DFT results

Calculations on MgCuZn (Imma) ((001) biaxial strain, ε = -0.8%) with PBEsol yield a maximum first-shell bond length around magnesium of 3.081 Å and a relative change in the (001) interplanar spacing of 0.615 %.

Calculations on Li3Mg3Ag2 (Amm2) (+1% biaxial strain in the (001) plane) with PBEsol yield a maximum first-shell bond length around magnesium of 3.054 Å and a relative change in the (001) interplanar spacing of -0.698 %.